According to DFT (PBEsol), rhombohedral In₂RuFeO₆ (R3) has a heat of formation of -1.29 eV atom⁻¹.
According to PET-OMat-S (machine-learned potential), Ti4Co5Ni (P4/mmm) (+2.4% uniaxial strain along [100]) has a cell volume per atom of 12.7 Å^3/atom.
At the PET-OMAD-S+D3(BJ) (machine-learned potential) level, Ga4TeSeS2 (P3m1) (-2% uniaxial strain along [1-100]) shows a cell volume per atom of 22.3 Å^3/atom.
According to DFT (PBE), tetragonal Sr₂TiRuO₆ (P4/mmm) has a unit-cell parameter a of 5.614 angstrom, a c lattice constant of 3.889 angstrom, a ρ_calc of 5.693 g/cm^3, a mean NN distance of 2.120 angstrom, a minimum distance from Ru to its nearest neighbors of 1.945 angstrom and a longest center-to-vertex distance in the Ru coordination polyhedron of 2.004 angstrom.